{"formula": "alpha-pentalithium aluminate", "case": "O monovacancy (V_O), 8c site (0.23, 0.24, 0.75), most favorable growth conditions for this defect", "xc": "r²SCAN with HSE06 band edges", "remark": "further charges may be stable", "formation energy with Fermi level at valence band top (charge +2) [eV]": -5.19, "formation energy with Fermi level at valence band top (charge +1) [eV]": -2.66, "formation energy with Fermi level at valence band top (charge 0) [eV]": 1.02}